Computed values

the gas-phase dissociative ionization e⁻ + RuCl3(NH2) → RuCl2(NH2) + Cl⁺ + 2 e⁻ was studied in PBE0-D3(BJ)//ωB97X-D3(BJ) (remark: not checked against measurements), where its thermochemical threshold energy at 0 K equals 15.63 eV.
Within HSE06+rVV10 on r2SCAN+rVV10 geometries, lone cesium atom on a free-standing one-layer 1H-MoS₂ membrane with a top-side S vacancy dimer (at the site where it settles coming from above, 79 atoms per repeat unit of the sheet) is found to have a highest filled level relative to the vacuum (on the atom's side) of -4.82 eV and a lowest empty level relative to the vacuum (on the atom's side) of -3.87 eV.
Within r2SCAN+rVV10//rev-vdW-DF2, CH₃C(CH)N(ads) → CH₃CN(ads) + CH(ads) on Ni(111) (remark: not checked against measurements) is found to have a reaction energy (each species adsorbed separately) of 0.01 eV.
atomic H adsorbed on Al-terminated θ-CuAl2(001) precovered with 9.6 Cl per nm² (1.46 nm² cell) was studied in rev-vdW-DF2 (remark: the surface itself rearranges; the layer has a lower arrangement that the search missed; may include a further rebuilding of the surface), where its shortest bond from adsorbate H to surface Al equals 1.82 Å.
The reaction Ru(EtCp)2 → C14H17Ru* + H* (by C-H scission, and then H2O leaves to the gas; Ru(EtCp)2 = bis(ethylcyclopentadienyl)ruthenium) at a full inhibitor layer of aniline (bound by aniline + OH* → C6H6N* + H2O; 3.6 per nm²), less one molecule per cell, on native cobalt oxide, modelled as wurtzite CoO(0001) with 5.7 bridging OH/nm² (10 Pa gas pressure, 1.40 nm² cell) was studied in transition-state theory on rev-vdW-DF2//r2SCAN+rVV10 (remark: not checked against measurements; an unconfirmed saddle; other bonds change too; the reference layer relaxed to a lower form; this method nearly closes the oxide's gap; with estimated vibrations), where its log10 of the reverse rate constant in s⁻¹ (250 °C) equals 9.9.
an additional magnesium atom in the amorphous MgAl₂O₄ matrix (in the 0 charge state, mean over the most stable site of each cell) was studied in PBEsol on r2SCAN geometries (remark: not checked against measurements; a learned potential made the glass; charge or spin leaves the guest in some cells), where its solution energy (against bulk Mg) equals 0.70 eV and its solution energy (against a free Mg atom) equals -1.02 eV.
gaseous TaCl5(NCMe)⁻ (doublet, anion of: (acetonitrile)pentachlorotantalum) was studied in ωB97X-D3(BJ), where its Hirshfeld charge on the Ta atom equals 0.39 e, its least positive Hirshfeld charge on one Cl atom equals -0.35 e, its most positive Hirshfeld charge on one Cl atom equals -0.27 e, its Hirshfeld charge on the acetonitrile ligand equals 0.16 e, its Hirshfeld spin population on the Ta atom equals 0.73 and its lowest Hirshfeld spin population on one Cl atom equals 0.00.
Within harmonic transition-state theory on optB88-vdW//rev-vdW-DF2, the conversion of surface-bound MoO₂Cl₂ and BH₂ into surface-bound MoO₂Cl and BH₂Cl on Mo(110) (remark: the same calculation in rev-vdW-DF2 missed its lab check on barriers; no saddle was found on the path) is found to have a log10 of the forward rate constant in s⁻¹ (200 °C, per site at unit coverages) of 1.3, a log10 of the forward rate constant in s⁻¹ (300 °C, per site at unit coverages) of 3.4, a log10 of the forward rate constant in s⁻¹ (400 °C, per site at unit coverages) of 4.8 and a log10 of the backward rate constant in s⁻¹ (300 °C, per site at unit coverages) of 8.6.